Calculated properties

vdW-DF-cx predicts that LaYCo2 (space group No. 5) has a density of states within about 0.4 eV of the Fermi level of 1.278 states/eV per atom.

PBEsol predicts that a neutral scandium vacancy defect (v_Sc) in ordered Sc0.4Ga0.2Al0.4N (space group No. 166) (relative to the pure elements, supercell of 40 atoms) has a formation energy of 8.7 eV.